Simulation summary

At the PBEsol level, SnSi2Ge3 [I-4m2] (remark: doubtful: the gap is so narrow that the bands may be crossed or inverted) shows a calculated band gap of 0.08 eV.